Computed values

crystal, space group, system, functional, remark, result
reaction 2 Al(CH3CH(CH2)CH3)3(g) + 1/2 [RhCl(PF3)2]2(g) → RhAl(s) + Al(CH3CH(CH2)CH3)2Cl(g) + 4 CH3C(CH2)CH3(g) + 2 PF3(g) + 2 H2(g), -, -, rev-vdW-DF2, "this method missed its lab check, putting depositions too far uphill", reaction energy without zero-point or thermal corrections 0.49 eV; reaction free energy at 200 °C with each gas at 1 bar -4.94 eV; reaction free energy at 300 °C with each gas at 1 bar -5.92 eV; reaction free energy at 400 °C with each gas at 1 bar -6.90 eV
CH₂CH₂CH₂CHCH ring adsorbed on W(110), -, -, RPBE//rev-vdW-DF2, the same calculation in rev-vdW-DF2 missed its lab check on binding energies, "ΔG_ads (harmonic approximation, 200 °C, 10 Pa) 0.61 eV; ΔG_ads (harmonic approximation, 300 °C, 10 Pa) 0.89 eV; ΔG_ads (harmonic approximation, 400 °C, 10 Pa) 1.17 eV"
the gas-phase reaction AlH(N(CH3)2)2 → AlH2(N(CH3)2) + CH3NCH2, -, -, optB88-vdW//PBE0-D3(BJ), the same calculation in ωB97M-V missed its lab check, "heat of reaction, ΔH, at 298 K 156.8 kJ/mol"
non-crystalline Si₄O₅N₂, -, "reaction Si-N + H2O → Si-OH + H-N of one molecule with one Si-N bond, for the bond with the lowest-energy transition state found", PBE0-D3(BJ) on r2SCAN+rVV10 geometries, "barely checked against measurements; a learned potential made the glass; probably about 0.2 eV too low, to judge by coupled cluster on molecules; the attacked bond doesn't fully break", energy barrier relative to the most stable pre-reaction complex at the bond 0.61 eV
α-cristobalite SiO2(101) with 4.9 single silanols per nm², -, "band of the rock of CH3 bonded to Si (the 3rd highest in wavenumber of 4 such; one mode per cell) at the reacting site after the step O-H* + SiMe3Cl → O-SiMe2Cl* + CH4, 1.6 nm² cell", DFT-PBEsol, "not checked against measurements; the product may have lower forms; rough, from few k-points", IR band intensity per simulation cell (sum over both field directions parallel to the surface) 18 km/mol
nickel monosilicide, Pnma, "unsupported (010) film with a thickness of 1.17 nm, made, 7 layers of atoms, upper face decorated with ordered hydrogen adatoms at an areal density of 3.5 nm⁻²", DFT (r2SCAN), not checked against measurements, "hydrogen adsorption energy ΔE_ads per adatom (referenced to ½ H₂, negative if favorable, without zero-point correction) -0.52 eV"
reaction H₂O* + Cl* → HCl* + OH* on Ni-terminated δ-Ni₂Si(100) (axes b < a < c), -, -, harmonic transition-state theory on r2SCAN+rVV10//rev-vdW-DF2, the same calculation in rev-vdW-DF2 missed its lab check on barriers; a lower minimum lies just before the saddle, log10 of the forward reaction rate per site in s⁻¹ at unit coverages and 200 °C 5.0; log10 of the forward reaction rate per site in s⁻¹ at unit coverages and 300 °C 6.2; log10 of the forward reaction rate per site in s⁻¹ at unit coverages and 400 °C 6.9
the gas-phase dissociation BCl3(NHMe2) → BCl2(NHMe2) + Cl, -, -, r2SCAN-D4//ωB97X-D3(BJ), not checked against measurements, 0 K bond dissociation energy 4.78 eV
wurtzite ZnO, P63mc, "N on O's site next to N on O's site, charge +1, spin 1/2, about C1 symmetry, nucleus: Zn with 2 O at 1.98 to 2.00 Å, 1 N at 2.10 Å and 1 Zn at 2.57 Å, 2.81 Å from the atom with the most spin", hybrid DFT (HSE06), this charge is never the stable one; the isotropic part lacks core polarization, ⁶⁷Zn principal hyperfine coupling constant (smallest in magnitude) 6.10 MHz; principal component of A(⁶⁷Zn) with the second-largest absolute value 6.32 MHz; largest-magnitude principal value of the ⁶⁷Zn hyperfine tensor 20.3 MHz
gas-phase ion-pair formation e⁻ + Ta(OEt)4 → Ta(OEt)3⁺ + OEt⁻ + e⁻, -, -, ωB97M-V//ωB97X-D3(BJ), not checked against measurements, 0 K thermochemical threshold energy 7.80 eV
aqueous cleavage of the Sn-O bond of Sn(CH3)(OH)2-OSn(OH)2CH3 (a cluster model of a tin-oxo resist) by H2O2 (keeping its O-O bond), -, "extra explicit waters: 3, etchant: 1 M, path: new group binds to the metal first", PBE0-D3(BJ)/SMD//B3LYP-D4, "this method missed its lab check; the change with temperature is unreliable; the metal has fewer neighbors than in many solids, so may react far more easily than its film; the metal may hold too few waters; ωB97M-V's barriers on metals are below measured ones; forms with a further bridge, which can be much lower, were left out", log10 of the pseudo-first-order Eyring rate constant per bond in s⁻¹ at 80 °C and 1 mol/L etchant 8.5
wurtzite Al0.83Sc0.17N with Gd on 2.08% of the cation sites, -, "stress-free, one quasi-random Al39Sc8GdN48 cell", DFT (r2SCAN), the same calculation in r2SCAN+rVV10 missed its lab check, k_t² 11.2 %
OH-terminated a-MoO₃ (4.1 OH/nm²) as a model for molybdenum native oxide, -, "reaction Mo(NMe2)4 → Mo(NMe2)3* + NMe2* (with one of the surface's O pulled off it and onto the Mo; Mo(NMe2)4 = tetrakis(dimethylamido)molybdenum), lateral cell area 1.46 nm², under 10 Pa of gas", transition-state theory on HSE06-D3(BJ)//r2SCAN+rVV10, "r2SCAN+rVV10 missed its lab check on sticking probabilities; from a constrained structure, not a true saddle; its electronic state is in doubt; one patch of a glass that a learned potential made; other bonds change too; with estimated vibrations", "base-10 logarithm of the per-site net rate in s⁻¹ at 150 °C, assuming no competing reactions -12.7; base-10 logarithm of the per-site net rate in s⁻¹ at 250 °C, assuming no competing reactions -7.9; base-10 logarithm of the per-site net rate in s⁻¹ at 350 °C, assuming no competing reactions -4.7; base-10 logarithm of the per-site net rate in s⁻¹ at 450 °C, assuming no competing reactions -2.3"
AlN(0001) slab in which three of every four top aluminum atoms carry NH₂ and the fourth carries NH₃, -, "reaction NH2* + aniline → NHPh* + NH3, lateral cell area 1.00 nm², under 10 Pa of gas", transition-state theory on rev-vdW-DF2//r2SCAN+rVV10, this method missed its lab check on sticking probabilities; a higher saddle may lie on the way; the polar slab has an unscreened field; the saddle may be that of another motion, "Arrhenius activation energy at 250 °C, relative to the adsorbed state 1.74 eV; log k (base 10, k in s⁻¹) for the surface reaction from the adsorbed state at 250 °C -4.8; common logarithm of the rate coefficient for the reverse process (per second) at 250 °C 4.2; log10 of the fraction of impinging molecules that react at 250 °C -17.1"
"a 3-atom Ta cluster on bare tetragonal W2N(001), of the β-Mo2N type", -, lowest flat-lying form, DFT-PBEsol, "the surface is metastable, as it has a lower form", "smallest Ta-Ta separation within the cluster 2.73 Å; shortest distance to a surface N atom 1.99 Å; cluster net charge from Bader analysis 1.02 e; cluster-projected net spin moment, Hirshfeld scheme 0.0 Bohr magnetons; adhesion energy relative to the free cluster frozen in its supported geometry (positive = bound) 16.09 eV"
sphalerite-structure AlN:La (8.33 at.% of cations), -, "fully relaxed, single Al₄₄La₄N₄₈ SQS", DFT (r2SCAN), not checked against measurements, lattice parameter a 4.468 Å